{"compound": "decomposition of the AlH adsorbate to Al and H adatoms on nickel (111)", "method": "rev-vdW-DF2", "remark": "the saddle is mainly another motion than the bond's breaking", "r(Al···H) of the scissile bond in the transition structure [Å]": 1.64, "abs(ν_imag) at the TS, rigid slab [1/cm]": 668, "net Bader charge of the adsorbate at the transition state [e]": 0.92, "ΔE_ZPE‡ for the forward reaction [eV]": -0.04}
{"compound": "the reaction AlH(CH3)2Cl* → Al(CH3)2Cl* + H* on Al-terminated Al3Ta(110)", "method": "rev-vdW-DF2", "r(Al···H) of the scissile bond in the transition structure [Å]": 2.15, "abs(ν_imag) at the TS, rigid slab [1/cm]": 96, "net Bader charge of the adsorbate at the transition state [e]": -1.47, "ΔE_ZPE‡ for the forward reaction [eV]": -0.05}
{"compound": "reaction AlH3(N(CH3)3)* → AlH2(N(CH3)3)* + H* on Mo(110) precovered with 3.6 N(CH3)2 per nm²", "system": "cell cross-section 1.12 nm^2", "method": "rev-vdW-DF2", "remark": "the layer rearranges into a higher form than its reference, and a lower one may exist", "r(Al···H) of the scissile bond in the transition structure [Å]": 2.00, "abs(ν_imag) at the TS, rigid slab [1/cm]": 321, "net Bader charge of the adsorbate at the transition state [e]": -0.09, "ΔE_ZPE‡ for the forward reaction [eV]": -0.06}
{"compound": "the reaction AlH2(CH2CHCH2)* → AlH(CH2CHCH2)* + H* on Al-terminated NiAl(100)", "method": "rev-vdW-DF2", "r(Al···H) of the scissile bond in the transition structure [Å]": 3.30, "abs(ν_imag) at the TS, rigid slab [1/cm]": 370, "net Bader charge of the adsorbate at the transition state [e]": -2.59, "ΔE_ZPE‡ for the forward reaction [eV]": -0.06}